Calculated properties

According to DFT (PBEsol), AgAl (space group P4/nmm) has a density of states within about 0.4 eV of the Fermi level of 0.242 states/eV per atom and a highest zone-centre vibration of the computed cell of 302.4 cm⁻¹.
At the SG4 level, Cs2Na3LiAs2 (space group Pm) shows a volume of 31.7 Å³/atom.
At the r2SCAN+rVV10 level, Sn2Pt2S4TeSe3 (space group Cm, #8) (remark: doubtful: it includes the strain energy of another functional's geometry) shows a formation energy of -0.49 eV/atom.
At the DFT (PBEsol) level, Y2Ir2Cu (space group Immm, #71) (-1.5% uniaxial deformation along [010]) shows a lowest optical phonon at the zone centre (negative if imaginary) of 90.49 cm⁻¹.